Calculated properties

DD-PBE0 on HSE06 geometries gives a nearest-neighbor Mg<sub>Hf</sub>–Si<sub>Hf</sub> pair in ferroelectric orthorhombic hafnium oxide (charge -1, spin 1/2, about C1 symmetry, nucleus: Hf with 7 O at 2.09 to 2.22 Å, 3.58 Å from the atom with the most spin) (remark: this charge is never the stable one; the electron may be partly the host's own; the isotropic part lacks core polarization) an isotropic component of the ¹⁷⁷Hf hyperfine tensor of -7.48 MHz and an axial part (A∥ − A<sub>iso</sub>)/2 of the ¹⁷⁷Hf hyperfine tensor of 0.27 MHz.